DFT results

According to DFT (r2SCAN), wurtzite BP has a net magnetic moment of 0.00 μB/atom.

At the DFT (r2SCAN) level, Ti3Ir3Al2 (space group P4/mmm, no. 123) shows a largest atomic moment of 0.68 μB, a magnetisation of 0.00 T, a size of the spin polarisation at Fermi level of 0.00 % and a lead of parallel spins over the best other order of -12 meV per magnetic atom.

According to DFT (r2SCAN), Ni7Ge4 (space group Imm2, no. 44) has a shear modulus of 60 GPa and a Young's modulus of 163 GPa.

According to DFT (r2SCAN), NbNiB2 (space group Pnma) has a formation energy of -0.67 eV/atom.

According to AMSET (on r2SCAN's bands), rutile SnO2 (space group P42/mnm) has a mobility of electrons in the cell of 325.1 cm²/(V s) and a mobility of holes in the cell of 17.3 cm²/(V s).

At the DFT (r2SCAN) level, CsBiO2 (space group C2/c, no. 15) shows a density of 6.32 g/cm³, an energy above competing phases of -16 meV/atom and a cohesive energy of 3.62 eV/atom.

At the DFT (r2SCAN) level, Nd11Cu4In9 (space group Cmmm) shows a bulk modulus of 59 GPa.

According to ab initio molecular dynamics (r2SCAN, at a learned potential's melting point), ZrRuZn4 (space group F-43m, no. 216) has a volume of the crystal at the calculated melting point, by ab initio dynamics of 15.24 Å³ per atom.

According to r2SCAN+rVV10, AgCd2InS4(11-1) surface (space group Cm, no. 8) has a surface energy of 0.51 J/m2.

According to DFT (r2SCAN), V2Mn3CoGa2 (space group R3m) has a formation energy of -0.24 eV/atom.

At the AMSET (on r2SCAN's bands) level, Cd2ZnSe3 (space group Imm2, no. 44) shows a mobility of electrons in the cell of 483.5 cm²/(V s) and a mobility of holes in the cell of 27.9 cm²/(V s).

At the r2SCAN+rVV10 level, LiGdBr (space group P-3m1, no. 164) shows a formation energy of -0.88 eV/atom.

At the DFT (r2SCAN) level, ScOs2Si2(001) surface (space group I4/mmm, no. 139) shows a surface energy of 1.54 J/m2.

At the DFT (r2SCAN) level, SrZrO3 (space group Pnma, no. 62) shows a shear modulus of 89.7 GPa and a Young's modulus of 227 GPa. Experimentally, SrZrO3 (Pnma) has a Young's modulus of 170 GPa (perovskite).

According to AFQMC on cohesion (against r2SCAN+rVV10), Rb3Te2S (space group P-62m, no. 189) has a correction by AFQMC to the cohesive energy of -0.09 eV per atom.

According to DFT (r2SCAN), HfMnSb2 (space group P-3m1) has a density of 8.45 g/cm³, an energy above competing phases of -13 meV/atom, a cohesive energy of 4.11 eV/atom and a states at Fermi level of 0.38 per eV per atom.

According to DFT (r2SCAN), Fe7Ge4 (space group Cmcm, no. 63) has a volume of 12.9 Å³/atom.

At the DFT (r2SCAN) level, M-ErTaO4 shows a formation energy of -3.59 eV/atom.

At the DFT (r2SCAN) level, Hf3TiN4 (space group R-3m) shows a net magnetic moment of 0.00 μB/atom.

At the r2SCAN+rVV10 level, NdSb3Te6 (space group R3m, no. 160) shows a density of 6.25 g/cm³ and an energy above competing phases of 42 meV/atom.

At the HSE06 with spin-orbit coupling level, CaAgAs (space group P-62m, no. 189) shows a computed band gap of 0.06 eV.

At the DFT (r2SCAN) level, Mn3Fe26 (space group R3m, no. 160) shows a formation energy of 0.14 eV/atom.

At the r2SCAN+rVV10 level, the (111) surface of NaSCN (space group Pnma) shows a surface energy of 0.25 J/m2.

According to r2SCAN+rVV10, Ca5Bi2Se2S6 (space group P-3m1, no. 164) has a formation energy of -1.80 eV/atom.

According to DFT (r2SCAN), CrIn4 (space group Im-3m) has a volume of 25.2 Å³/atom.

At the DFT (r2SCAN) level, Fe5Ir7 (space group Cmmm, no. 65) shows a gain of a spin spiral over the lowest collinear order of 0.0 meV per magnetic atom, an angle from collinear of the spiral's nearest spins that turn of 0.00 ° and a twist of the spin spiral of 0 ° per nm.

According to derived from diffusion Monte Carlo on cohesion (with LDA's fixed nodes) and from the RPA on formation and cohesion (on r2SCAN's orbitals), SrMgF4 (space group C2/c, no. 15) has a shortfall of the RPA's cohesive energy of 0.17 eV per atom.

According to hybrid DFT (HSE06), Mg2Ge2AsP3 (space group C2, no. 5) has a computed band gap of 2.03 eV.

At the AFQMC on cohesion (against r2SCAN+rVV10) level, GeS (space group Cmcm) shows a correction by AFQMC to the cohesive energy of -0.12 eV per atom.

According to r2SCAN+rVV10, Ca2GaPS5 (space group Pnma, no. 62) (spin polarization neglected) has a bulk modulus of 37 GPa.

At the hybrid DFT (HSE06) level, DyPdIn (space group P-62m, no. 189) (remark: 4f levels left out) shows a computed band gap of 0.00 eV.

At the r2SCAN+U level, Mn3TeO6 (space group R-3) shows a bulk modulus of 130 GPa.